Calculated properties

In3Al3As3N2Sb [Cm, monoclinic] was studied in DFT (PBEsol) (remark: doubtful: the cell and its end members may not have kept one structure), where its energy of mixing from In3Al3As5Sb and In3Al3N5Sb in the Cm structure equals 99.17 meV/atom.